At the r²SCAN level, Hf5Sn3 (space group P6_3/mcm) shows a nearest neighbours (Hf–Hf) of 2.85 Å and a nearest neighbours (Hf–Sn) of 2.89 Å. At the r²SCAN level, NbMoRhIr (space group Pmmm) shows a nearest neighbours (Mo–Ir) of 2.77 Å and a nearest neighbours (Nb–Rh) of 2.77 Å. At the r²SCAN+rVV10 level, Y2AtBr2 (space group C2/m) shows a nearest neighbours (Y–Br) of 2.87 Å and a nearest neighbours (Y–At) of 3.18 Å. At the r²SCAN level, Au2InAl3 (space group P-4m2) shows a nearest neighbours (Au–Al) of 2.59 Å and a nearest neighbours (Au–In) of 2.74 Å. At the r²SCAN level, Hf4RhCu (space group P4/mmm) shows a nearest neighbours (Hf–Rh) of 2.81 Å and a nearest neighbours (Hf–Cu) of 2.84 Å. According to r²SCAN, SrMg11Cu (space group C2/m) has a nearest neighbours (Mg–Cu) of 2.81 Å, a nearest neighbours (Mg–Mg) of 2.87 Å and a nearest neighbours (Sr–Mg) of 3.62 Å. At the r²SCAN+rVV10 level, Na2Ag2UTe4 (space group C2/m) shows a nearest neighbours (Ag–Te) of 2.79 Å, a nearest neighbours (U–Te) of 3.07 Å and a nearest neighbours (Na–Te) of 3.19 Å. According to r²SCAN+rVV10, ZnCl6 (space group P-1) has a nearest neighbours (Cl–Cl) of 2.03 Å and a nearest neighbours (Zn–Cl) of 2.38 Å. At the r²SCAN level, La2IrAuGa (space group P2_1/m) shows a nearest neighbours (Ir–Ga) of 2.49 Å, a nearest neighbours (Au–Ga) of 2.73 Å and a nearest neighbours (La–Ir) of 2.92 Å. According to r²SCAN+rVV10, C26H24Br2CuN4O8 (space group P-1) has a nearest neighbours (H–O) of 0.97 Å, a nearest neighbours (N–H) of 1.02 Å, a nearest neighbours (H–C) of 1.08 Å, a nearest neighbours (C–O) of 1.25 Å, a nearest neighbours (N–C) of 1.33 Å and a nearest neighbours (C–C) of 1.39 Å. At the r²SCAN level, SrMgPdGe2 (space group I-4m2) shows a nearest neighbours (Ge–Ge) of 2.51 Å, a nearest neighbours (Mg–Ge) of 2.65 Å, a nearest neighbours (Pd–Ge) of 2.65 Å and a nearest neighbours (Sr–Ge) of 3.30 Å. At the r²SCAN+rVV10 level, NaTlSrCl6 (space group P-31c) shows a nearest neighbours (Tl–Cl) of 2.61 Å, a nearest neighbours (Na–Cl) of 2.82 Å and a nearest neighbours (Sr–Cl) of 2.89 Å.